Calculated properties

Mo2RhNi (Pmmm, No. 47); DFT (PBEsol); intrinsic resistivity at 300 K 17.2 μΩ-cm
RbCdAsBr3Cl3 (P1, No. 1); hybrid DFT (HSE06); lowest zone-centre optic mode frequency (negative when imaginary) 21.17 cm⁻¹
ordered Ga0.75Al0.25N (I-42m, No. 121); GFN1-xTB (tight binding) (remark: without LO-TO splitting); top zone-centre optical mode 513 cm⁻¹
Nb4B2SnTe (P-6m2, No. 187), uniaxially strained by -2.4% along [11-20]; DFT (r2SCAN); lowest zone-centre optic mode frequency (negative when imaginary) 86.84 cm⁻¹
SrCaAl (P4/nmm), on the lattice of SrCaZn; DFT (r2SCAN); lowest zone-centre optic mode frequency (negative when imaginary) 77.93 cm⁻¹
TiAuZn (P6_3/mmc, No. 194); TM; heat of formation -0.29 eV atom⁻¹
TiNbVN3 (Cm); DFT (r2SCAN); ρ 6.655 g/cm^3; ⟨dNN⟩ 2.098 Å; a-axis lattice constant 7.385 Å; b 2.869 Å; lattice parameter c 5.659 Å; angle β between the conventional lattice vectors a and c 103.4 deg
Sr3CaAu4Sb4 (Fmm2); PET-OMAD-S (machine-learned potential); atomic volume 27.0 A^3/atom
AuGa5Te8 (P-42m, No. 111); r2SCAN+rVV10 (remark: doubtful: it includes the strain energy of another functional's geometry); heat of formation -0.33 eV atom⁻¹
LaBiFe2O6 (R32, No. 155); DFT (r2SCAN); ρ 7.599 g/cm^3; ⟨dNN⟩ 2.081 Å; a-axis lattice constant 5.604 Å; lattice parameter c 13.39 Å; average distance d_avg from La to the 9 nearest atoms 2.659 Å; average distance d_avg from Bi to the 9 nearest atoms 2.634 Å
Ba2ZnSeO6 (Fm-3m); MN15; atomic volume 12.4 A^3/atom
Sc3Ni6ZnIn2 (Immm, No. 71); DFT (r2SCAN); heat of formation -0.44 eV atom⁻¹
SrAg2GeS2Se2 (C2, No. 5); r2SCAN+rVV10; me* 0.23 m0
CoMn (R-3m, No. 166); PET-OMat-S (machine-learned potential); lowest zone-centre optic mode frequency (negative when imaginary) 112.7 cm⁻¹
K2PbF2Cl2 (I4/mmm); r2SCAN+rVV10+SOC; heat of formation -2.28 eV atom⁻¹
ordered Cs0.5K0.5AgTe (P-3m1, No. 164); DFT (r2SCAN); lowest zone-centre optic mode frequency (negative when imaginary) 36.65 cm⁻¹